First-principles data

wolframite InTaO4 in P2/c was studied in DD-r2SCANH with spin-orbit coupling, where its calculated bandgap energy equals 6.20 eV. SrAl9ZrO15(BO3) in #176 was studied in r2SCAN, where its calculated bandgap energy equals 5.50 eV. Ba2GeP2 in #14 was studied in HSE06, where its calculated bandgap energy equals 0.94 eV. Within HSE06, Na4Sr2TiAs4 in #36 is found to have a calculated bandgap energy of 1.95 eV.